First-principles data

Sr2Pt3ZnGe4 (P-4m2), Co_Pt center (4-fold site), 6.67% Co doping | optPBE-vdW | density of states within about 0.4 eV of the Fermi energy 0.451 states/eV per atom
TeP2O6F2 (P-3), neutral F vacancy, 33-atom cell, from the pure elements | rev-vdW-DF2 | formation enthalpy 4.92 eV
Zr2ZnN (R-3m), Sn_Zr center, 1/14 substitution | r²SCAN | density of states within about 0.4 eV of the Fermi energy 0.442 states/eV per atom
CaPt2GaSn (P4/nmm), (100) face, 8.5 Å thick film | r²SCAN | density of states within about 0.2 eV of the Fermi energy 0.514 states/eV per atom
HfZr2Se3TeS2 (Cm) | LDA | density of states within about 0.4 eV of the Fermi energy 0.202 states/eV per atom
HfMoAs (P31m), Sn_As center (9-fold site), 1/9 substitution | BEEF-vdW | density of states within about 0.4 eV of the Fermi energy 0.550 states/eV per atom
Sc3Ru2PdIn3 (P-62m), (10-10) face, 6.6 Å thick film | optB88-vdW | density of states within about 0.2 eV of the Fermi energy 0.793 states/eV per atom
Mg3GeSi4N8 (C2), Vac_N^{0} center (site 3 of 4), periodic cell with 32 atoms | r²SCAN | calculated largest eigenvalue gap in the neighborhood of the Fermi level 1.300 eV | calculated energy gap between occupied and unoccupied states 0.000 eV